Calculated properties

Within DFT-PBEsol, hexagonal ZrTaNb4N6 (space group P-6m2) is found to have a density of states within about 0.4 eV of the Fermi level of 0.252 states/eV per atom, a shear modulus (Hill average) of 201.2 GPa, a Young's modulus (Hill average) of 501.8 GPa, an elastic constant C11 of 602.0 GPa, an elastic constant C12 of 212.8 GPa and an elastic constant C13 of 172.0 GPa.
khatyrkite (Al2Cu) was studied in SCAN+rVV10, where its density of states within about 0.4 eV of the Fermi level equals 0.328 states/eV per atom.
Ga3NPSb (space group P1) was studied in DFT-HSE06, where its density of states within about 0.4 eV of the Fermi level equals 0.059 states/eV per atom.
Ca4Pt (space group Pm-3m) was studied in DFT-r2SCAN, where its density of states within about 0.4 eV of the Fermi level equals 0.628 states/eV per atom and its highest zone-centre vibration of the computed cell equals 255.5 cm⁻¹.
Within DFT-PBEsol, tetragonal Cu2InAuSn2 (space group P-4m2) is found to have a density of states within about 0.4 eV of the Fermi level of 0.324 states/eV per atom, a highest zone-centre vibration of the computed cell of 192.7 cm⁻¹ and an energy of mixing from CuInSn and CuAuSn in the P42/mmc structure of -9.826 meV/atom.
NaSe (space group P63/mmc) (on the lattice of NaS) was studied in DFT-r2SCAN, where its density of states within about 0.4 eV of the Fermi level equals 0.359 states/eV per atom.
Mg3Hf3NiPd5 (space group Cmm2) (at 8 GPa) was studied in TPSS, where its density of states within about 0.4 eV of the Fermi level equals 0.619 states/eV per atom.
tetragonal CeCo2P2 (space group I4/mmm) was studied in optB86b-vdW, where its density of states within about 0.4 eV of the Fermi level equals 1.310 states/eV per atom, its spin polarisation near the Fermi level equals -10.53 % and its largest spin moment on one atom equals 0.636 μB.
Within mBEEF, orthorhombic ordered HfTa0.5Nb0.5Ge (space group Immm) is found to have a density of states within about 0.4 eV of the Fermi level of 0.462 states/eV per atom.
trigonal Ta2WSnSe8 (space group P3m1) was studied in optB88-vdW, where its density of states within about 0.4 eV of the Fermi level equals 0.512 states/eV per atom.
Within optPBE-vdW, Zr2Sn (space group P4/nmm) is found to have a density of states within about 0.4 eV of the Fermi level of 0.852 states/eV per atom.
Fe3Ni3Zn2C2 (space group Fmmm) was studied in DFT (LDA), where its density of states within about 0.4 eV of the Fermi level equals 0.839 states/eV per atom, its spin polarisation near the Fermi level equals -30.58 % and its largest spin moment on one atom equals 1.412 μB.
Within vdW-DF-cx, orthorhombic Pd9AlIn2 (space group Immm) is found to have a density of states within about 0.4 eV of the Fermi level of 0.542 states/eV per atom.
Within DFT-PBEsol, orthorhombic Fe6Co3Ni (space group Amm2) is found to have a density of states within about 0.4 eV of the Fermi level of 1.039 states/eV per atom, a spin polarisation near the Fermi level of -37.61 %, a shear modulus (Hill average) of 85.29 GPa, a Young's modulus (Hill average) of 225.5 GPa, a highest zone-centre vibration of the computed cell of 324.4 cm⁻¹ and a largest spin moment on one atom of 2.602 μB.
Within DFT-HSE06, rhombohedral Lu3Sc3TaO12 (space group R3) (remark: doubtful: the average over energy may be far from the value at the Fermi level itself, and can even change the other way) is found to have a density of states within about 0.4 eV of the Fermi level of 0.468 states/eV per atom.
Within DFT-PBEsol, tetragonal TiVGe (space group P4/nmm) is found to have a density of states within about 0.4 eV of the Fermi level of 0.602 states/eV per atom.
Within DFT-PBEsol, trigonal Nb2VAu9 (space group P-3m1) is found to have a density of states within about 0.4 eV of the Fermi level of 1.193 states/eV per atom, a spin polarisation near the Fermi level of 15.28 %, a highest zone-centre vibration of the computed cell of 172.4 cm⁻¹ and a largest spin moment on one atom of 2.705 μB.
monoclinic YPbGe (space group Pm) was studied in DFT-r2SCAN (remark: doubtful), where its density of states within about 0.4 eV of the Fermi level equals 0.414 states/eV per atom.
L10 MnNi was studied in DFT-HSE06, where its density of states within about 0.4 eV of the Fermi level equals 0.264 states/eV per atom, its highest zone-centre vibration of the computed cell equals 261.0 cm⁻¹ and its largest spin moment on one atom equals 4.280 μB.
monoclinic BaMgPdCd (space group Cm) was studied in r2SCAN+SOC, where its density of states within about 0.4 eV of the Fermi level equals 0.541 states/eV per atom.
Within v2-sregTM, Ta4Nb2V (space group Cmmm) is found to have a density of states within about 0.4 eV of the Fermi level of 0.983 states/eV per atom.
tetragonal ordered NbSi0.25Ge0.75Se (space group I-42m) was studied in optPBE-vdW, where its density of states within about 0.4 eV of the Fermi level equals 0.476 states/eV per atom.
Within r2SCAN+SOC, rhombohedral Zr2AlC (space group R3m) is found to have a density of states within about 0.4 eV of the Fermi level of 0.396 states/eV per atom.
monoclinic Rb2KPdCl4F2 (space group C2/m) was studied in vdW-DF3-opt1, where its density of states within about 0.4 eV of the Fermi level equals 0.328 states/eV per atom.
Within HSE12s+SOC, HfTe3 (space group P21/m) is found to have a density of states within about 0.4 eV of the Fermi level of 0.232 states/eV per atom.
Within LAK, trigonal TiMoGeC3 (space group P3m1) is found to have a density of states within about 0.4 eV of the Fermi level of 0.155 states/eV per atom.
Within DFT-PBEsol, antiperovskite Ni3ZnC is found to have a density of states within about 0.4 eV of the Fermi level of 0.700 states/eV per atom and a highest zone-centre vibration of the computed cell of 751.8 cm⁻¹.
monoclinic Y3LuGa4 (space group Cm) was studied in DFT-r2SCAN, where its density of states within about 0.4 eV of the Fermi level equals 0.648 states/eV per atom and its highest zone-centre vibration of the computed cell equals 204.3 cm⁻¹.
Within AM05, hexagonal CuS (space group P63mc) (-2.4% isotropic strain within the (0001) plane) is found to have a density of states within about 0.4 eV of the Fermi level of 0.746 states/eV per atom.
Within HISS, hexagonal Lu3ScB8 (space group P6/mmm) is found to have a density of states within about 0.4 eV of the Fermi level of 0.207 states/eV per atom, a shear modulus (Hill average) of 203.0 GPa, a Young's modulus (Hill average) of 451.3 GPa, an elastic constant C11 of 492.9 GPa, an elastic constant C12 of 50.88 GPa and an elastic constant C13 of 64.07 GPa.
YZrAs2 (space group C2/m) was studied in DFT-r2SCAN, where its density of states within about 0.4 eV of the Fermi level equals 0.395 states/eV per atom and its highest zone-centre vibration of the computed cell equals 232.8 cm⁻¹.
monoclinic ordered Ta0.5Nb1.5BC (space group Cm) was studied in WC, where its density of states within about 0.4 eV of the Fermi level equals 0.370 states/eV per atom.